Simulation summary

According to PBEsol, the Pt-doped (10-11)[1-210] symmetric tilt GB in hcp Ru (1 solute atom per 0.66 nm²) (remark: the same calculation in r2SCAN missed its lab check) has a lowest segregation energy, referenced to a substitutional site in bulk Ru (negative values favour segregation) of -0.06 eV.